DFT results

Sb substituting for one Al atom in the outermost atomic layer of Al-terminated RuAl(100) / r²SCAN+rVV10 on rescaled rev-vdW-DF2 geometries (remark: the same calculation in rev-vdW-DF2 missed its lab check on pure metals) / substitution energy (Sb taken from gaseous SbH3 minus 3/2 H2, Al returned to solid Al) -1.29 eV / segregation energy (from the like site 5.8 Å deep, negative if this site is favored) -0.89 eV
Si–Y pair (neutral atoms, isolated), lowest electronic state found, positive if the Y end is positive / scalar-relativistic r²SCAN / dipole moment (1.8 Å apart) 2.50 D / dipole moment (2 Å apart) 4.41 D / dipole moment (2.2 Å apart) 5.59 D
monoclinic (P21/c) ZrO2 with Ca on 3.12% of the cation sites and compensating vacancies on 1.56% of the O sites, clamped to the polar phase's (111) plane at +1% biaxial strain, in its own lowest orientation, one quasi-random Zr31CaO63 cell / r2SCAN (remark: not checked against measurements) / shortest edge of the pseudocubic cell 4.974 Å / middle edge of the pseudocubic cell 5.134 Å / longest edge of the pseudocubic cell 5.335 Å
defect complex of an oxygen vacancy and an added nitrogen atom near the a-Al<sub>2</sub>O<sub>3</sub>/a-In<sub>3</sub>GaZn<sub>2</sub>O<sub>8</sub> heterointerface, 0.4 Å into the amorphous In3GaZn2O8 from interface 1 / HSE06 (remark: one site in one model; one charge is only metastable; the glass itself may hold the carrier; this method missed its lab check) / transition level above valence band of amorphous In3GaZn2O8 (0/-1) 2.33 eV
ligand exchange [Ni(H<sub>2</sub>O)<sub>6</sub>]²⁺ + C<sub>3</sub>H<sub>6</sub>NO<sub>3</sub>⁻ ⇄ [Ni(C<sub>3</sub>H<sub>6</sub>NO<sub>3</sub>)(H<sub>2</sub>O)<sub>4</sub>]⁺ + 2 H<sub>2</sub>O in aqueous medium, ligand, in any protonation state: L-serinate / ωB97M-V/SMD//B3LYP-D4 with no outer waters (remark: this method missed its lab check; the method's mean absolute error on like measurements is 8.1 log units) / log10 of the binding constant at 25 °C 14.4 / standard Gibbs energy of reaction at 25 °C -81.9 kJ/mol
monoclinic HfO2 [P21/c], interstitial Ta, charge -2, spin 1/2, about C1 symmetry, nucleus: Ta with 5 O at 2.12 to 2.22 Å and 3 Hf at 2.56 to 2.84 Å, part of the defect and with the most spin / PBEsol on HSE06 geometries (remark: transition-metal guests' couplings missed their lab check; this charge is never the stable one; the orbital term is left out, and may be large; the isotropic part lacks core polarization) / axial ¹⁸¹Ta hyperfine coupling b (A∥ = a + 2b) 41.4 MHz
a-SiC:H (42 at.% H, Si<sub>40</sub>C<sub>44</sub>H<sub>60</sub>), reaction Si-H + HCl → Si-Cl + H2 of one molecule with one Si-H bond, at one 1.51 Å bond picked as typical, with the attacked Si bonded to 1 H and 3 C, and the leaving H to 1 Si / r²SCAN+rVV10 (remark: this method missed its lab check on reaction energies; the glass is a bond-switching model) / reaction energy (from the free gas and the empty glass, with the by-product removed to the gas, negative if favourable) -0.22 eV
the aqueous cleavage of the Si-Br bond of SiH(SiH3)2-Br (a cluster model of silicon after a halogen's etch) by water (helped by HF), 3 further explicit waters, etchant at 1 mol/L, associative path / ωB97M-V/SMD//B3LYP-D4 (remark: this method missed its lab check) / electronic energy of the reactant complex relative to the separated reactants -29.7 kJ/mol / electronic energy of the intermediate relative to the separated reactants (adduct) -42.5 kJ/mol / electronic energy of the second transition state relative to the separated reactants (Si-Br breaks and 2 H transfers) -34.6 kJ/mol / electronic energy of the product complex relative to the separated reactants -57.3 kJ/mol
a-InGaZnO<sub>4</sub> obtained at a quenching rate of 270 K ps⁻¹, O atom (bonded to 1 In and 3 Zn; 2.55 Å from the defect) at an O vacancy (charge 0; the missing O was bonded to 1 In and 3 Zn; nearest metals In at 1.4 Å, Zn at 1.7 Å, Zn at 2.1 Å, Zn at 2.4 Å and Ga at 3.7 Å) / HSE06 on r²SCAN geometries (remark: such values missed their lab check; a learned potential made the glass) / quadrupole coupling C_Q of ¹⁷O 4.33 MHz
surface-bound OH on the (111) facet of iridium, 1.03 nm² cell / r²SCAN+rVV10//rev-vdW-DF2 (remark: a forced packing, past saturation) / mean formation energy per adsorbate (16.5 per nm², against H2O(g) and H2(g)) 0.08 eV
K–I pair (neutral atoms, isolated), lowest electronic state found, classical scattering by the repulsive part of the potential, by centre-of-mass energy / scalar-relativistic ωB97M-V (remark: not checked against measurements) / momentum-transfer cross section (at 100 eV) 5.13 Å² / momentum-transfer cross section (at 300 eV) 2.97 Å² / momentum-transfer cross section (at 1000 eV) 1.46 Å² / momentum-transfer cross section (at 3000 eV) 0.712 Å²
gas-phase reaction Zn(OiPr)2 + HF → ZnF(OiPr) + iPrOH / ωB97M(2)//PBE0-D3(BJ) (remark: not checked against measurements; the saddle lies below the separated products; the reactants first form a complex; the barrier from the reactants' complex may be much higher) / activation enthalpy at 298 K (one step, from separated reactants) -47.0 kJ/mol
amorphous SiO2 with 4.1 OH per nm², reaction O-H* + TiI4 → O-TiI3* + HI, 1.45 nm² cell, gas at 10 Pa / transition-state theory on optB88-vdW//r²SCAN+rVV10 (remark: r2SCAN+rVV10 missed its lab check on sticking probabilities; a lower path may exist; one patch of a glass that a learned potential made; the slab has a lower form) / Arrhenius activation energy of the reaction from the adsorbed state (250 °C) 0.23 eV / log10 of the rate constant of the reaction from the adsorbed state in s⁻¹ (250 °C) 10.1 / log10 of the reverse rate constant in s⁻¹ (250 °C) 6.5 / log10 of the reaction probability per collision (250 °C) -1.1
anatase TiO<sub>2</sub>:Ga,Ta (1 Ga and 1 Ta at Ti sites, 8-formula-unit cell), lowest arrangement found, stress-free, space group P-42m / PBEsol (remark: not checked against measurements) / lowest zone-center optical phonon (24-atom cell, no LO-TO splitting) 63 cm-1 / highest zone-center optical phonon (24-atom cell, no LO-TO splitting) 842 cm-1
AlN [P6<sub>3</sub>mc], cleavage along the (10-10) plane, wurtzite structure, cut between atomic planes 1.79 Å apart, with Al and N outermost on both sides / r2SCAN / rigid separation energy (at a rigid opening of 0.15 Å) 0.240 J/m² / rigid separation energy (at a rigid opening of 0.3 Å) 0.777 J/m² / rigid separation energy (at a rigid opening of 0.45 Å) 1.426 J/m² / rigid separation energy (at a rigid opening of 0.6 Å) 2.089 J/m² / rigid separation energy (at a rigid opening of 0.8 Å) 2.908 J/m² / rigid separation energy (at a rigid opening of 1.05 Å) 3.763 J/m²
wurtzite ZnO with Cd on 41.7% of the cation sites, stress-free, one quasi-random Zn28Cd20O48 cell, lowest unconstrained path found for polarization reversal in 48 formula units / LDA (remark: not checked against measurements) / switching barrier 53.5 meV per formula unit